DFT results

[DFT (LDA)] hexagonal Ge₂Sb₂Te₅, at 3 GPa: calculated band gap = 0.00 eV; vs lab value: Ge2Sb2Te5 (hexagonal, P-3m1) at ambient pressure: optical gap = 0.5 eV
[GW (G0W0 from PBE)] Bi₂O₂Se (I4/mmm): calculated band gap = 1.11 eV
[WC] TiIr₂PtSi₄ (Pm): calculated band gap = 0.00 eV
[DFT (PBE)] Na₂CoAlO₄ (C2/m), -1.6% uniaxial strain along [001]: calculated band gap = 1.30 eV
[HSE06@PBE] alpha-Sn₂P₂O₇, -1.5% biaxial strain in the (001) plane, other dimensions held: calculated band gap = 4.09 eV
[optB88-vdW] ordered Ga₀.₁₂₅Al₀.₈₇₅P (Pm), +1% uniaxial strain along [010]: calculated band gap = 1.77 eV
[DFT (PBEsol)] BaCl₂ (Pnma), -1.2% biaxial strain in the (001) plane: calculated band gap = 4.78 eV
[hybrid DFT (HSE06)] WS₂, 2D slab: calculated band gap = 2.46 eV
[HSE06@PBE] BaPbO3 (Imma), -1.5% uniaxial strain along [100], other dimensions held: calculated band gap = 0.52 eV
[DFT (PBEsol)] Nb₅Al₂C₃ (R-3m), +2.25% biaxial strain in the (0001) plane: calculated band gap = 0.00 eV
[rSCAN] alpha-CdSO4 (Pmn21): calculated band gap = 3.67 eV
[r²SCAN+rVV10] HgZnSeTe (R3m), -3% biaxial strain in the (10-10) plane: calculated band gap = 0.00 eV